Simulation summary

rSCAN predicts that HfZr₂PtAu₂Al₃ in Amm2, #38 has a density of states within about 0.2 eV of the Fermi level of 0.339 states/eV per atom.

optB88-vdW+SOC gives CoCu₅ in P2/m, #10 (in the AlCu₅ lattice) a magnetic moment of 0.20 μB/atom.

PBEsol predicts that Ag2NiAl4 in R-3m has a lowest optical phonon at the zone centre (negative if imaginary) of 51.83 cm⁻¹.

PET-OMat-S+D3(BJ) (machine-learned potential) gives Cd₅MgTe₅S in Cm, #8 (remark: without LO-TO splitting) a highest zone-center phonon of 265 cm-1.